Computed values

formula  space group  functional  volume [Å³/atom]
orthorhombic Au₂Ta  Immm, #71  GGA-PBEsol  17